DFT results

## scission of surface-bound Mo(C2H4)F5 into surface-bound MoF5 and C2H4 on Mo(110)
optB88-vdW//rev-vdW-DF2 results
remark: the same calculation in rev-vdW-DF2 missed its lab check
intrinsic activation energy of the surface step, from the adsorbed reactant: 0.06 eV